HSE03 gives O<sub>6</sub>Sr<sub>2</sub>TiZr [P4/mcc, No. 124] (remark: doubtful: it includes the strain energy of another functional's geometry) a total-energy difference E − E(ordered I4/m) of 14.41 meV/atom.
PBEsol predicts that O<sub>6</sub>SnSr<sub>2</sub>Ti [P4/mcc, No. 124] has a total-energy difference E − E(ordered I4/m) of 8.106 meV/atom.
PBEsol gives GaO<sub>6</sub>Sr<sub>2</sub>Ta [P4/mbm, No. 127] a total-energy difference E − E(ordered I4/m) of 23.71 meV/atom.